With r2SCAN, we obtain for orthorhombic Y3RhIr2Al2Sn in Amm2, No. 38 a field gradient's asymmetry (Rh) of 0.60, a field gradient Vzz (Ir) of 31.3 ×10²¹ V/m², a field gradient's asymmetry (Ir) of 0.21, a quadrupole coupling size (Ir) of 618 MHz and a highest NQR line (Ir) of 311 MHz.
With r2SCAN + spin-orbit coupling, we obtain for orthorhombic TaCoRuIr in Pmmm, No. 47 a magnetic anisotropy constant of 0.10 MJ/m³ and a magnetic anisotropy energy of 0.035 meV per magnetic atom.
With r2SCAN, we obtain for SrPt2Ga2 in I4/mmm a field gradient Vzz (Pt) of -12.5 ×10²¹ V/m² and a field gradient's asymmetry (Pt) of 0.00.
Calculations on CdSnAsP in I212121 with r2SCAN+rVV10 yield a rms displacement along one axis at 0 K (Cd) of 0.046 Å, a rms displacement along one axis at 0 K (Sn) of 0.039 Å, a rms displacement along one axis at 0 K (As) of 0.043 Å and a rms displacement along one axis at 0 K (P) of 0.051 Å.
Calculations on Ca_Bi in orthorhombic CaBi2Ta2O9 (at the chemical potential limit most favorable to the defect) with r2SCAN with HSE06 band edges yield a formation energy with Fermi level in mid gap of 0.19 eV.
With r2SCAN, we obtain for TiMn in Fd-3m a nearest neighbours (Mn–Mn) of 2.76 Å and a nearest neighbours (Ti–Ti) of 2.76 Å.
With r2SCAN+rVV10, we obtain for YScO3(110) [Pnma] on top of GeO2(10-10) [P3_121] a work of separation of 2.06 J/m² and an interface dipole of -1.81 eV.
Calculations on tetragonal MoCrRh2 in I4/mmm, No. 139 with r2SCAN + spin-orbit coupling yield an orbital moments (spins along c, Cr) of -0.002 μB, an orbital moments (spins along a, Mo) of -0.010 μB and an orbital moments (spins along a, Cr) of 0.002 μB.
Calculations on P_i in chalcopyrite CdGeP2 in I-42d, No. 122 (at the chemical potential limit most favorable to the defect) with r2SCAN with HSE06 band edges yield a formation energy with Fermi level at valence band top (charge +2) of 2.06 eV.
Calculations on a Sb2Se3(101) [Pnma]/Bi2O2Se(103) [I4/mmm] stack with r2SCAN+rVV10 with HSE06 band edges yield a conduction offset (film less substrate) of 0.69 eV.
Calculations on Si_Mg in MgSiO3 orthopyroxene (growth environment most conducive to this defect, lattice site 8c (0.14, 0.12, 0.15)) with r2SCAN with HSE06 band edges (remark: further charges may be stable) yield a formation energy with Fermi level in mid gap of 0.99 eV.
Calculations on holes in Sr2B2O5 in P21/c with HSE06 + spin-orbit coupling yield a highest power factor over relaxation time (900 K) of 9.9 ×10¹⁰ W/(m K² s).